β-Ga2O3 (C2/m), H-Mg pair (H_i–Mg_Ga), net charge +1, electron spin 1/2, host Ga site with 6 bonds to O averaging 2.00 Å, symmetry close to C1; DFT-HSE06; spin population summed over all Ga atoms -0.01 electrons; spin population summed over all H atoms 0.00 electrons; spin population summed over all Mg atoms 0.00 electrons; spin population summed over all O atoms 1.02 electrons
wurtzite GaN (P63mc), Sb at the N position (SbN), q = +2, S = 1, approximate C1 symmetry; r2SCAN on HSE06 geometries (remark: the ground state is unsure); spin population summed over all Ga atoms 0.28 electrons; spin population summed over all N atoms 0.95 electrons; spin population summed over all Sb atoms 0.77 electrons
zinc-blende GaP (F-43m), vacant P site (VP), q = 0, S = 1/2, approximate Cs symmetry; r2SCAN on HSE06 geometries (remark: this charge is never the stable one); spin population summed over all Ga atoms 0.63 electrons; spin population summed over all P atoms 0.37 electrons
InGaZnO4 (P2/m), Pt on Ga's site, Ga and Zn ordered in rows, charge +2, spin 1/2, about C1 symmetry; DFT-HSE06; spin population summed over all Ga atoms 0.02 electrons; spin population summed over all In atoms 0.00 electrons; spin population summed over all O atoms 0.52 electrons; spin population summed over all Pt atoms 0.45 electrons; spin population summed over all Zn atoms 0.01 electrons
alpha-quartz SiO2 (P3221), Ga at the Si position (GaSi), q = +1, S = 1, approximate C1 symmetry; PBEsol on HSE06 geometries (remark: HSE06, which gave the structure, may spread the hole too far); spin population summed over all Ga atoms -0.01 electrons; spin population summed over all O atoms 2.04 electrons; spin population summed over all Si atoms -0.03 electrons
diamond cubic Si (Fd-3m), Ga on Si's site next to a vacancy of Si, charge 0, spin 1/2, about Cs symmetry; r2SCAN on HSE06 geometries; spin population summed over all Ga atoms 0.00 electrons; spin population summed over all Si atoms 1.00 electrons